RPBE//r2SCAN+rVV10 run on α-cristobalite SiO₂(101) at a hydroxyl coverage of 4.9 nm⁻² (one OH per silanol Si), reaction O-H* + SnI4 → O-SnI3* + HI (first ligand exchange), calculated in a cell of 1.63 square nanometers (remark: r2SCAN+rVV10 missed its lab check on barriers) finished: intrinsic activation energy (adsorbed state to transition state) = 1.40 eV, saddle-point energy relative to the reactant asymptote = 1.76 eV, E(TS) − E(adsorbed products) = 0.73 eV, overall barrier E_b (biggest climb from any state to a downstream state, up to and including desorption) = 1.76 eV